Simulation summary

- amorphous SiO2 with 4.1 OH per nm², reaction O-H* + Ru(chd)(CO)3 → O-Ru(CO)3(chd·H)* (Ru(chd)(CO)3 = tricarbonyl(1,3-cyclohexadiene)ruthenium) at a full inhibitor layer of acetic acid (bound by AcOH + OH* → C2H3O2* + H2O; 3.4 per nm²), 1.45 nm² cell: ωB97M-V//r2SCAN+rVV10 (remark: not checked against measurements; one patch of a glass that a learned potential made; the slab has a lower form) ΔE_TS (vs. separated reactants) 2.53 eV, ΔE‡ (from the adsorbed state) 3.33 eV, ΔE‡ shift of the TS level by the inhibitor (inhibited − uninhibited, best site on each) 2.63 eV, ΔE, separated reactants → adsorbed products 1.21 eV
- amorphous Si3N4 film surface with NH2 and NH site densities of 4.3 and 4.3 nm⁻², respectively, reaction [C5H7O2]* + HfCp2Cl2 → Cl* + [C5H7O2]Hf(C5H5)2Cl (HfCp2Cl2 = dichlorobis(cyclopentadienyl)hafnium) at a full inhibitor layer of acetylacetone (enol) (bound by Hacac + NH2* → C5H7O2* + NH3; 3.4 per nm²), 1.16 nm² cell: HSE06-D3(BJ)//r2SCAN+rVV10 (remark: not checked against measurements; from a constrained structure, not a true saddle; its edge-sharing tetrahedra may be unusually reactive; one patch of a glass that a learned potential made; the slab has a lower form) ΔE_TS (vs. separated reactants) 5.07 eV, ΔE‡ (from the adsorbed state) 5.88 eV
- clean (0001) facet of Ru, reaction Ru(dmbd)(CO)3 → C9H9O3Ru* + H* (by C-H scission; Ru(dmbd)(CO)3 = tricarbonyl(2,3-dimethylbutadiene)ruthenium) at a full inhibitor layer of ethanol (bound by EtOH → C2H5O* + ½ H2; 5.7 per nm²), 1.57 nm² cell: rev-vdW-DF2//r2SCAN+rVV10 (remark: not checked against measurements; an unconfirmed saddle; the inhibitors move aside, over an unknown barrier) ΔE_TS (vs. separated reactants) 1.70 eV, ΔE‡ (from the adsorbed state) 2.08 eV, ΔE‡ shift of the TS level by the inhibitor (inhibited − uninhibited, best site on each) 4.88 eV